Computed values

With PBEsol on HSE06 geometries, we obtain for the Mo$_\text{In}$-Mg$_\text{In}$ associate in c-In$_{2}$O$_{3}$ (charge +1, spin 1/2, on the In site with 6 O at a mean 2.18 Å and the In site with 6 O at a mean 2.19 Å, about C1 symmetry, nucleus: In with 6 O at 2.12 to 2.27 Å, 3.4 Å from the atom with the most spin) (remark: the isotropic part lacks core polarization) an indium-115 isotropic HFC constant of 285 MHz and an anisotropic ¹¹⁵In hyperfine interaction constant b (A∥ = a + 2b) of 5.70 MHz.